Calculated properties

compound, symmetry, system, method, net moment [μB per atom]
Fe3PtSi4, R3, -, r²SCAN, 0.26
Co3Cu, P-6m2, +1.6% biaxial strain parallel to (0001), PBEsol, 1.16
CsFe2Bi2, I4/mmm, -, r2SCAN+SOC, 1.02
Mn2Co3Pt4Ni3, P2/m, "biaxially strained by +4.5% in the (001) plane, cell otherwise fixed", PBEsol, 1.38
IrNi3Cu4, I4/mmm, at 15 GPa, HSE06, 0.33
HgMn3Se3Te, P3m1, ferromagnetic configuration, r2SCAN+rVV10, 1.88
Mn5Al6, Immm, -, HSE06, 1.66
HfZrMoTiO8, P222, -, sX-LDA, 0.17
Rb2NiF5, P4/mmm, alternating spin-up and spin-down (001) planes, PBEsol, 0.00
Zr4HfCrN6, C2/m, -, r²SCAN, 0.14
CoFeBi2O8, Cmmm, under 3 GPa pressure, PBEsol, 0.19
BaCoSeSO8, Cm, spins up-up-down, BEEF-vdW, 0.08